DFT results

## isolated W adatom on Ag(111) under 3% biaxial compressive strain
r²SCAN+rVV10 results
d_min(adatom–Ag) at the lowest-energy adsorption site: 2.77 Å
adsorption height at the most stable site, measured from the clean surface's topmost atom: 2.18 Å
Bader charge at the most stable site: 0.25 e
Hirshfeld spin moment (absolute value) of the adsorbed atom at its global-minimum adsorption site: 4.41 μ_B
E(hcp) − E(fcc): 0.012 eV